substrate-free Hf0.5Zr0.5O2 film 8 cation layers thick, cut parallel to the (011) plane of the monoclinic P21/c crystal, Hf/Zr alternating plane by plane, after adsorption of 3 HF per side per 38 Å² cell by r2SCAN+rVV10 (remark: not checked against measurements; sensitive to the arrangement of H) → effective coordination number CN_eff for cation plane 1, starting from the termination with the higher vacuum level 6.4, effective coordination number CN_eff for cation plane 2, starting from the termination with the higher vacuum level 6.5, effective coordination number CN_eff for cation plane 3, starting from the termination with the higher vacuum level 6.6, effective coordination number CN_eff for cation plane 4, starting from the termination with the higher vacuum level 6.6, effective coordination number CN_eff for cation plane 5, starting from the termination with the higher vacuum level 6.6, effective coordination number CN_eff for cation plane 6, starting from the termination with the higher vacuum level 6.6